Calculated properties

Formula  System  Theory  Remark  Zr-91 spin-dipolar hyperfine constant A_dip (A∥ = A_iso + 2A_dip) [MHz]
monoclinic zirconium(IV) oxide  gallium substituting for zirconium (GaZr), charge +1, spin 1, about C1 symmetry, nucleus: Zr with 7 O at 2.06 to 2.27 Å, 3.72 Å from the atom with the most spin  PBEsol on HSE06 geometries  a lower, rearranged state exists; the isotropic part lacks core polarization  -0.28